Mo4S7Se (P3m1), N substituting for S (site 5 of 7), 14.3% N by PBE+D3(BJ) → cell parameter a 3.135 Å, lattice constant c 23.68 Å, doped-site bond distance d$_{avg}$, averaged over the 3 nearest neighbours 2.046 Å, ΔV/V (per-atom volumes) -4.403 %
Ti$_{3}$B$_{2}$Si (P6$_{3}$/mmc), N-on-B substitution (N$_{B}$), 25% N by DFT-PBE → cell parameter a 3.120 Å, lattice constant c 18.10 Å, doped-site bond distance d$_{avg}$, averaged over the 6 nearest neighbours 2.148 Å, ΔV/V (per-atom volumes) -3.411 %